Task: estimate the GGA-PBEsol result for ScInN₂ [R-3m] (+3% (11-20) biaxial strain).
Answer: strain normal to the (11-20) plane -1.491 %

Q: What does GGA-PBE give for CoNiO₂ [R-3m] (+1.2% (11-20) biaxial strain)?
A: The strain normal to the (11-20) plane is -1.411 %.

Task: estimate the LDA result for ZrCo₆Ge₆ [P6/mmm] (+1.6% (11-20) biaxial strain).
Answer: strain normal to the (11-20) plane -1.070 %

Task: estimate the GGA-PBE result for DyLaRu₆C₄ [P6/mmm] (+1.2% (11-20) biaxial strain).
Answer: strain normal to the (11-20) plane -0.809 %

Task: estimate the GGA-PBE result for HfMoN₂ [P-6m2] (-1.2% (11-20) biaxial strain).
Answer: strain normal to the (11-20) plane 0.898 %

Q: What does GGA-PBEsol give for hexagonal La₂O₂S (+1.2% (11-20) biaxial strain)?
A: The strain normal to the (11-20) plane is -1.040 %.

Q: What does GGA-PBE give for high quartz (SiO₂) (+1.6% (11-20) biaxial strain)?
A: The strain normal to the (11-20) plane is -1.616 %.

Task: estimate the GGA-PBE result for WMoN₂ [P3m1] (-0.75% (11-20) biaxial strain).
Answer: strain normal to the (11-20) plane 0.942 %

Task: estimate the GGA-PBEsol result for TiMoRu₆ [P-6m2] (+1.6% (11-20) biaxial strain).
Answer: strain normal to the (11-20) plane -1.490 %

Task: estimate the r²SCAN result for Zr₂WMo₃N₆ [P3m1] (+2% (11-20) biaxial strain).
Answer: strain normal to the (11-20) plane -1.382 %

Q: What does GGA-PBEsol give for AuScSe₂ [P3m1] (-1.2% (11-20) biaxial strain)?
A: The strain normal to the (11-20) plane is 1.173 %.

Task: estimate the GGA-PBE result for CoCuSbP [P3m1] (+1% (11-20) biaxial strain).
Answer: strain normal to the (11-20) plane -1.057 %

Q: What does GGA-PBE give for Hg₅Zn₃S₇Se [P3m1] (-0.5% (11-20) biaxial strain)?
A: The strain normal to the (11-20) plane is 0.564 %.

Q: What does GGA-PBE give for hcp Au (+0.5% (11-20) biaxial strain)?
A: The strain normal to the (11-20) plane is -1.108 %.

Task: estimate the GGA-PBE result for SnGeSe₂ [R-3m] (+1.5% (11-20) biaxial strain).
Answer: strain normal to the (11-20) plane -0.920 %

Task: estimate the GGA-PBEsol result for MgZn₃O₄ [P3m1] (+1.2% (11-20) biaxial strain).
Answer: strain normal to the (11-20) plane -1.272 %